Calculated properties

Br2 Er1 Se2 Tb1 (Pmm2) / r2SCAN+rVV10 / formation energy from the elements: -2.17 eV per atom
BaAm(PO4)2 (C2/c) / DFT-r2SCAN / formation energy from the elements: -2.90 eV per atom